gaseous PtOBr2 (name: dibromooxoplatinum) was studied in ωB97X-D3(BJ) (remark: a ground state's spin is unsure), where its ZPVE equals 0.104 eV.
Within RPBE//rev-vdW-DF2, HCOOH adsorbed on ethylbenzene-precovered Ru(0001) (1.3 PhEt/nm²) (1.59 nm² cell, PhEt: ethylbenzene) (remark: the same calculation in rev-vdW-DF2 missed its lab check on clean surfaces; the clean surface's cell may differ in width) is found to have an adsorption energy penalty vs. the clean surface (positive = weaker binding) of 0.15 eV.
Si–N bond scission by water in the aqueous phase for silicon oxynitride modeled as the Si(OSiH3)(NH2)2-NHSiH3 cluster (in neat water with 3 additional explicit waters, associative route) was studied in r2SCAN-D4/SMD//B3LYP-D4 (remark: this method missed its lab check; in ωB97M-V/SMD it lies below a neighboring minimum, so is no barrier from that side), where its ΔG of TS2 vs. separated reactants (H transfer, 25 °C) equals 20.5 kJ/mol and its ΔG(separated reactants → H-transfer TS3) at 25 °C equals 18.5 kJ/mol.
Within transition-state theory on ωB97M-V//r2SCAN+rVV10, the reaction tBuCOOH → O2CtBu* + H* (by O-H scission; tBuCOOH = pivalic acid) on OH-terminated amorphous HfO2 (6.7 OH nm⁻²) (1.19 nm² periodic slab, gas held at 10 Pa) (remark: r2SCAN+rVV10 missed its lab check on sticking probabilities; a lower path may exist; an unconfirmed saddle; one patch of a glass that a learned potential made; other bonds change too; the product can fall back, so it assumes a further step that takes 1 s; with estimated vibrations) is found to have a log10 of net reaction events per site per second at 150 °C, disregarding competing reactions of 1.6, a log10 of net reaction events per site per second at 250 °C, disregarding competing reactions of 1.2, a log10 of net reaction events per site per second at 350 °C, disregarding competing reactions of -0.6 and a log10 of net reaction events per site per second at 450 °C, disregarding competing reactions of -2.5.
WF6 adsorbed on a full inhibitor layer of bis(dimethylamino)dimethylsilane (bound by SiMe2(NMe2)2 + H* → SiC4H12N* + C2H7N; 1.8 per nm²) on OH-terminated amorphous Al2O3 (7.2 OH nm⁻²) (simulation cell cross-section 1.11 nm²) was studied in HSE06-D3(BJ)//r2SCAN+rVV10 (remark: not checked against measurements; one patch of a glass that a learned potential made; the slab has a lower form), where its molecular adsorption energy, E(surface + molecule) − E(surface) − E(molecule) equals -0.40 eV.
An In atom (with a share of the trapped electrons; neighbours O at 2.10, 2.25, 2.33 and 2.40 Å; nearest metal In at 2.82 Å; 2.94 Å from the defect) at interstitial H (charge -1; as a hydroxyl; nearest metals In at 2.6 Å, In at 2.7 Å, In at 2.9 Å, In at 2.9 Å and Ga at 3.2 Å) in amorphous mixed oxide of indium, gallium and zinc in the atomic proportions 3:2:1 was studied in r2SCAN ΔSCF (remark: not checked against measurements; a learned potential made the glass; it may ionize in a larger cell; metals trap two of the electrons, and in HSE06 such forms are almost never as stable as charge +1; without the cell's charged background, about 0.2 eV higher per unit of positive charge), where its E_B(In 3d) − ⟨E_B(In 3d, defect-free film)⟩ equals -0.18 eV.
Br migration by the interstitial mechanism in TiSi2 [Fddd] (at rest Br takes a site of Si and pushes that atom out, with a the shortest axis and c the longest, in the fastest direction, along [001], under 1 bar each of HBr and H2, as if the solution stayed dilute and no compound formed) was studied in r2SCAN+rVV10 + harmonic transition-state theory on rescaled r2SCAN geometries and vibrations (remark: not checked against measurements; the small cell strains the saddle, raising its energy), where its log10 permeability in atoms/(m·s) at 100 °C equals -74.3, its log10 permeability in atoms/(m·s) at 400 °C equals -33.7 and its log10 permeability in atoms/(m·s) at 800 °C equals -14.8.
gas-phase GeH2(SiH3) fragmentation yielding GeH2 and SiH3 was studied in ωB97M-V//ωB97X-D3(BJ) (remark: not checked against measurements), where its bond dissociation energy at 0 K equals 2.02 eV.